| formula | symmetry | functional | bulk modulus B0 [GPa] |
|---|---|---|---|
| SnZn3Se2STe | Cm, No. 8 | PET-MAD-S 1.6 (machine-learned potential) | 45 |
| In5AlP6 | P3m1, No. 156 | PET-MAD-S 1.6 (machine-learned potential) | 67 |
| In2Ga5As6Sb | R3m, No. 160 | PET-OMAD-S (machine-learned potential) | 57 |
| BaAg2Ga2 | I4/mmm, No. 139 | WC | 62 |
| In2B2O4SeS | Cm, No. 8 | SevenNet-0 (machine-learned potential) | 32 |
| Y2AlGaO4S2 | I4mm, No. 107 | PBEsol | 120 |
| ordered Cd0.875Hg0.125Te | P3m1, No. 156 | PET-MAD-S 1.6 (machine-learned potential) | 38 |
| CdZr3N | Pmmm, No. 47 | MACE-MPA-0 (machine-learned potential) | 104 |
| Mg3SnTe4 | P4/mmm, No. 123 | HSE12s | 49 |
| ordered In0.8Al0.2Sb | Imm2, No. 44 | PET-MAD-S 1.6 (machine-learned potential) | 44 |
| Ru2Ni | I4/mmm, No. 139 | PBEsol | 288 |
| MgZnGe2O6 | R3, No. 146 | LDA | 199 |
| YZrZn4 | F-43m | HSE06 | 84 |
| RuCoGaGe | F-43m, No. 216 | PBEsol | 212 |
| HfSn2SiO8 | Cmm2, No. 35 | r2SCAN | 236 |
| Co5Al3 | Im-3m, No. 229 | HSE06 | 76 |